Calculated properties

Within r2SCAN shifted to the HSE06 gap, mercury(II) orthoarsenate (Hg3(AsO4)2) [No. 14] is found to have a direct absorption onset at α = 1 μm⁻¹ of 3.21 eV, a theoretical absorption threshold measured from the band-gap energy of 0.58 eV, a direct absorption onset at α = 10 μm⁻¹ of 4.37 eV, a linear absorption coefficient (direct transitions, 589 nm) of 0.00 per μm and an ideal solar cell efficiency η (thickness L = 0.5 μm, direct absorption) of 2.9 %.
C17H15NNiO5S [P-1] was studied in r2SCAN+rVV10 shifted to the HSE06 gap, where its direct absorption onset at α = 1 μm⁻¹ equals 4.15 eV, its theoretical absorption threshold measured from the band-gap energy equals 0.70 eV, its direct absorption onset at α = 10 μm⁻¹ equals 4.68 eV, its linear absorption coefficient (direct transitions, 589 nm) equals 0.00 per μm and its ideal solar cell efficiency η (thickness L = 0.5 μm, direct absorption) equals 0.2 %.
Within r2SCAN shifted to the HSE06 gap, UTm2Na2S6 [No. 12] (remark: 4f levels left out) is found to have a direct absorption onset at α = 1 μm⁻¹ of 2.89 eV, a theoretical absorption threshold measured from the band-gap energy of 0.09 eV, a direct absorption onset at α = 10 μm⁻¹ of 4.57 eV, a linear absorption coefficient (direct transitions, 589 nm) of 0.00 per μm and an ideal solar cell efficiency η (thickness L = 0.5 μm, direct absorption) of 3.2 %.
GaH2(BH4) [C2/c] was studied in r2SCAN+rVV10 shifted to the HSE06 gap, where its direct absorption onset at α = 1 μm⁻¹ equals 6.40 eV, its theoretical absorption threshold measured from the band-gap energy equals 0.25 eV, its direct absorption onset at α = 10 μm⁻¹ equals 6.69 eV, its linear absorption coefficient (direct transitions, 589 nm) equals 0.00 per μm and its ideal solar cell efficiency η (thickness L = 0.5 μm, direct absorption) equals 0.0 %.
Within r2SCAN+rVV10 shifted to the HSE06 gap, C3H7NS [No. 19] is found to have a direct absorption onset at α = 1 μm⁻¹ of 4.23 eV, a theoretical absorption threshold measured from the band-gap energy of 0.42 eV, a direct absorption onset at α = 10 μm⁻¹ of 4.48 eV, a linear absorption coefficient (direct transitions, 589 nm) of 0.00 per μm and an ideal solar cell efficiency η (thickness L = 0.5 μm, direct absorption) of 0.1 %.
BiDyBr6 [No. 5] was studied in r2SCAN+rVV10 shifted to the HSE06 gap (remark: 4f levels left out), where its direct absorption onset at α = 1 μm⁻¹ equals 4.44 eV, its theoretical absorption threshold measured from the band-gap energy equals 0.04 eV, its direct absorption onset at α = 10 μm⁻¹ equals 4.52 eV, its linear absorption coefficient (direct transitions, 589 nm) equals 0.00 per μm and its ideal solar cell efficiency η (thickness L = 0.5 μm, direct absorption) equals 0.0 %.
Rb4NiF6 [R-3c] was studied in r2SCAN+U shifted to the HSE06 gap, where its direct absorption onset at α = 1 μm⁻¹ equals 7.27 eV, its theoretical absorption threshold measured from the band-gap energy equals 1.22 eV, its direct absorption onset at α = 10 μm⁻¹ equals 7.46 eV, its linear absorption coefficient (direct transitions, 589 nm) equals 0.00 per μm and its ideal solar cell efficiency η (thickness L = 0.5 μm, direct absorption) equals 0.0 %.
scheelite-type rubidium metaperiodate was studied in r2SCAN shifted to the HSE06 gap, where its direct absorption onset at α = 1 μm⁻¹ equals 4.80 eV, its theoretical absorption threshold measured from the band-gap energy equals 0.23 eV, its direct absorption onset at α = 10 μm⁻¹ equals 5.17 eV, its linear absorption coefficient (direct transitions, 589 nm) equals 0.00 per μm and its ideal solar cell efficiency η (thickness L = 0.5 μm, direct absorption) equals 0.0 %.
ZnRbIBr2 [No. 11] was studied in r2SCAN+rVV10 shifted to the HSE06 gap, where its direct absorption onset at α = 1 μm⁻¹ equals 4.71 eV, its theoretical absorption threshold measured from the band-gap energy equals 0.03 eV, its direct absorption onset at α = 10 μm⁻¹ equals 5.22 eV, its linear absorption coefficient (direct transitions, 589 nm) equals 0.00 per μm and its ideal solar cell efficiency η (thickness L = 0.5 μm, direct absorption) equals 0.0 %.
Within r2SCAN+U shifted to the HSE06 gap, InCrF6 [R-3] is found to have a direct absorption onset at α = 1 μm⁻¹ of 5.47 eV, a theoretical absorption threshold measured from the band-gap energy of 0.29 eV, a direct absorption onset at α = 10 μm⁻¹ of 7.93 eV, a linear absorption coefficient (direct transitions, 589 nm) of 0.00 per μm and an ideal solar cell efficiency η (thickness L = 0.5 μm, direct absorption) of 0.0 %.
Mn2Ba2PO3F7 [No. 14] was studied in r2SCAN+U shifted to the HSE06 gap, where its direct absorption onset at α = 1 μm⁻¹ equals 6.30 eV, its theoretical absorption threshold measured from the band-gap energy equals 0.96 eV, its direct absorption onset at α = 10 μm⁻¹ equals 8.62 eV, its linear absorption coefficient (direct transitions, 589 nm) equals 0.00 per μm and its ideal solar cell efficiency η (thickness L = 0.5 μm, direct absorption) equals 0.0 %.
Within r2SCAN+U+rVV10 shifted to the HSE06 gap, Mn3Rb4Cl10 [No. 139] is found to have a direct absorption onset at α = 1 μm⁻¹ of 5.67 eV, a theoretical absorption threshold measured from the band-gap energy of 0.25 eV, a direct absorption onset at α = 10 μm⁻¹ of 5.78 eV, a linear absorption coefficient (direct transitions, 589 nm) of 0.00 per μm and an ideal solar cell efficiency η (thickness L = 0.5 μm, direct absorption) of 0.0 %.
caesium hexafluorophosphate (CsPF6) [No. 148] was studied in r2SCAN shifted to the HSE06 gap, where its direct absorption onset at α = 1 μm⁻¹ equals 10.79 eV, its theoretical absorption threshold measured from the band-gap energy equals 0.80 eV, its direct absorption onset at α = 10 μm⁻¹ equals 11.29 eV, its linear absorption coefficient (direct transitions, 589 nm) equals 0.00 per μm and its ideal solar cell efficiency η (thickness L = 0.5 μm, direct absorption) equals 0.0 %.
TbScGe2O7 [C2] was studied in r2SCAN shifted to the HSE06 gap (remark: 4f levels left out), where its direct absorption onset at α = 1 μm⁻¹ equals 5.94 eV, its theoretical absorption threshold measured from the band-gap energy equals 0.07 eV, its direct absorption onset at α = 10 μm⁻¹ equals 6.76 eV, its linear absorption coefficient (direct transitions, 589 nm) equals 0.00 per μm and its ideal solar cell efficiency η (thickness L = 0.5 μm, direct absorption) equals 0.0 %.
Zr7O11N2 [No. 1] was studied in r2SCAN shifted to the HSE06 gap, where its direct absorption onset at α = 1 μm⁻¹ equals 4.59 eV, its theoretical absorption threshold measured from the band-gap energy equals 0.04 eV, its direct absorption onset at α = 10 μm⁻¹ equals 4.83 eV, its linear absorption coefficient (direct transitions, 589 nm) equals 0.00 per μm and its ideal solar cell efficiency η (thickness L = 0.5 μm, direct absorption) equals 0.0 %.
Within r2SCAN shifted to the HSE06 gap, Na6PoO6 [No. 148] is found to have a direct absorption onset at α = 1 μm⁻¹ of 3.14 eV, a theoretical absorption threshold measured from the band-gap energy of 0.36 eV, a direct absorption onset at α = 10 μm⁻¹ of 3.54 eV, a linear absorption coefficient (direct transitions, 589 nm) of 0.00 per μm and an ideal solar cell efficiency η (thickness L = 0.5 μm, direct absorption) of 3.2 %.
Within r2SCAN shifted to the HSE06 gap, Y2MnO2Se2 [P-4m2] is found to have a direct absorption onset at α = 1 μm⁻¹ of 3.34 eV, a theoretical absorption threshold measured from the band-gap energy of 0.37 eV, a direct absorption onset at α = 10 μm⁻¹ of 3.45 eV, a linear absorption coefficient (direct transitions, 589 nm) of 0.00 per μm and an ideal solar cell efficiency η (thickness L = 0.5 μm, direct absorption) of 1.8 %.
Within r2SCAN+rVV10 shifted to the HSE06 gap, C15H19ClN2OS [No. 2] is found to have a direct absorption onset at α = 1 μm⁻¹ of 3.72 eV, a theoretical absorption threshold measured from the band-gap energy of 0.13 eV, a direct absorption onset at α = 10 μm⁻¹ of 4.02 eV, a linear absorption coefficient (direct transitions, 589 nm) of 0.00 per μm and an ideal solar cell efficiency η (thickness L = 0.5 μm, direct absorption) of 0.5 %.
PdCo2K2O6 [No. 12] was studied in r2SCAN+U shifted to the HSE06 gap, where its direct absorption onset at α = 1 μm⁻¹ equals 3.62 eV, its theoretical absorption threshold measured from the band-gap energy equals 0.13 eV, its direct absorption onset at α = 10 μm⁻¹ equals 3.70 eV, its linear absorption coefficient (direct transitions, 589 nm) equals 0.00 per μm and its ideal solar cell efficiency η (thickness L = 0.5 μm, direct absorption) equals 0.8 %.
GaInCaO4 [No. 63] was studied in r2SCAN shifted to the HSE06 gap, where its direct absorption onset at α = 1 μm⁻¹ equals 3.26 eV, its theoretical absorption threshold measured from the band-gap energy equals 0.14 eV, its direct absorption onset at α = 10 μm⁻¹ equals 4.32 eV, its linear absorption coefficient (direct transitions, 589 nm) equals 0.00 per μm and its ideal solar cell efficiency η (thickness L = 0.5 μm, direct absorption) equals 2.3 %.
Within r2SCAN+rVV10 shifted to the HSE06 gap, MgYKSe3 [No. 63] is found to have a direct absorption onset at α = 1 μm⁻¹ of 3.43 eV, a theoretical absorption threshold measured from the band-gap energy of 0.15 eV, a direct absorption onset at α = 10 μm⁻¹ of 3.81 eV, a linear absorption coefficient (direct transitions, 589 nm) of 0.00 per μm and an ideal solar cell efficiency η (thickness L = 0.5 μm, direct absorption) of 1.5 %.
C11H11N3 [C2] was studied in r2SCAN+rVV10 shifted to the HSE06 gap, where its direct absorption onset at α = 1 μm⁻¹ equals 2.85 eV, its theoretical absorption threshold measured from the band-gap energy equals 0.03 eV, its direct absorption onset at α = 10 μm⁻¹ equals 2.90 eV, its linear absorption coefficient (direct transitions, 589 nm) equals 0.00 per μm and its ideal solar cell efficiency η (thickness L = 0.5 μm, direct absorption) equals 5.6 %.
Na4OsH6 [R-3c] was studied in r2SCAN shifted to the HSE06 gap, where its direct absorption onset at α = 1 μm⁻¹ equals 3.72 eV, its theoretical absorption threshold measured from the band-gap energy equals 0.40 eV, its direct absorption onset at α = 10 μm⁻¹ equals 3.99 eV, its linear absorption coefficient (direct transitions, 589 nm) equals 0.00 per μm and its ideal solar cell efficiency η (thickness L = 0.5 μm, direct absorption) equals 0.6 %.
Within r2SCAN+rVV10 shifted to the HSE06 gap, C9H14Br2N4 [No. 11] is found to have a direct absorption onset at α = 1 μm⁻¹ of 4.52 eV, a theoretical absorption threshold measured from the band-gap energy of 0.20 eV, a direct absorption onset at α = 10 μm⁻¹ of 4.73 eV, a linear absorption coefficient (direct transitions, 589 nm) of 0.00 per μm and an ideal solar cell efficiency η (thickness L = 0.5 μm, direct absorption) of 0.0 %.
Na2MgZnF6 [P21/c] was studied in r2SCAN shifted to the HSE06 gap, where its direct absorption onset at α = 1 μm⁻¹ equals 8.71 eV, its theoretical absorption threshold measured from the band-gap energy equals 0.76 eV, its direct absorption onset at α = 10 μm⁻¹ equals 9.20 eV, its linear absorption coefficient (direct transitions, 589 nm) equals 0.00 per μm and its ideal solar cell efficiency η (thickness L = 0.5 μm, direct absorption) equals 0.0 %.
Cs2HgF4 [I4/mmm] was studied in r2SCAN shifted to the HSE06 gap, where its direct absorption onset at α = 1 μm⁻¹ equals 5.27 eV, its theoretical absorption threshold measured from the band-gap energy equals 1.47 eV, its direct absorption onset at α = 10 μm⁻¹ equals 5.34 eV, its linear absorption coefficient (direct transitions, 589 nm) equals 0.00 per μm and its ideal solar cell efficiency η (thickness L = 0.5 μm, direct absorption) equals 0.0 %.
Within r2SCAN+rVV10 shifted to the HSE06 gap, anhydrous oxalic acid (C2H2O4) [No. 61] is found to have a direct absorption onset at α = 1 μm⁻¹ of 5.02 eV, a theoretical absorption threshold measured from the band-gap energy of 0.06 eV, a direct absorption onset at α = 10 μm⁻¹ of 5.63 eV, a linear absorption coefficient (direct transitions, 589 nm) of 0.00 per μm and an ideal solar cell efficiency η (thickness L = 0.5 μm, direct absorption) of 0.0 %.
K2TeClF5 [No. 14] was studied in r2SCAN shifted to the HSE06 gap, where its direct absorption onset at α = 1 μm⁻¹ equals 6.09 eV, its theoretical absorption threshold measured from the band-gap energy equals 0.00 eV, its direct absorption onset at α = 10 μm⁻¹ equals 6.30 eV, its linear absorption coefficient (direct transitions, 589 nm) equals 0.00 per μm and its ideal solar cell efficiency η (thickness L = 0.5 μm, direct absorption) equals 0.0 %.
Li2Pb3Br8 [C2/m] was studied in r2SCAN shifted to the HSE06 gap+SOC, where its direct absorption onset at α = 1 μm⁻¹ equals 3.35 eV, its theoretical absorption threshold measured from the band-gap energy equals 0.15 eV, its direct absorption onset at α = 10 μm⁻¹ equals 3.73 eV, its linear absorption coefficient (direct transitions, 589 nm) equals 0.00 per μm and its ideal solar cell efficiency η (thickness L = 0.5 μm, direct absorption) equals 2.0 %.
Within r2SCAN+rVV10 shifted to the HSE06 gap, C10H8N4 [No. 2] is found to have a direct absorption onset at α = 1 μm⁻¹ of 3.44 eV, a theoretical absorption threshold measured from the band-gap energy of 0.36 eV, a direct absorption onset at α = 10 μm⁻¹ of 4.11 eV, a linear absorption coefficient (direct transitions, 589 nm) of 0.00 per μm and an ideal solar cell efficiency η (thickness L = 0.5 μm, direct absorption) of 1.6 %.
Within r2SCAN+rVV10 shifted to the HSE06 gap, C6H14Bi2I8N2O4S2 [No. 4] is found to have a direct absorption onset at α = 1 μm⁻¹ of 3.16 eV, a theoretical absorption threshold measured from the band-gap energy of 0.01 eV, a direct absorption onset at α = 10 μm⁻¹ of 3.41 eV, a linear absorption coefficient (direct transitions, 589 nm) of 0.00 per μm and an ideal solar cell efficiency η (thickness L = 0.5 μm, direct absorption) of 3.0 %.
radium carbonate (RaCO3) [No. 62] was studied in r2SCAN shifted to the HSE06 gap, where its direct absorption onset at α = 1 μm⁻¹ equals 7.18 eV, its theoretical absorption threshold measured from the band-gap energy equals 0.95 eV, its direct absorption onset at α = 10 μm⁻¹ equals 7.87 eV, its linear absorption coefficient (direct transitions, 589 nm) equals 0.00 per μm and its ideal solar cell efficiency η (thickness L = 0.5 μm, direct absorption) equals 0.0 %.